Computed values

crystal, symmetry, system, theory, remark, result
Σ59 (553)[1-10] symmetric tilt grain boundary in CsCl-type IrAl, -, -, r²SCAN + Landauer transport, this method missed its lab check on pure metals' clean boundaries; may not be converged, RA 9.06 fΩ m²; average probability of electron reflection 73.7 %; Landauer conductance per unit cross-sectional area 0.08139 ×10¹⁵ S/m²
Nb3Be2, P4/mbm, r2SCAN structure, r²SCAN+SOC + Boltzmann transport with a constant mean free path, the same calculation in r2SCAN missed its lab check, apparent carrier concentration from the magnitude of the mean Hall coefficient at 295 K 2.84 ×10²² cm⁻³; Hall mobility at 295 K normalized to a 1 nm mean free path 2.32 cm² V⁻¹ s⁻¹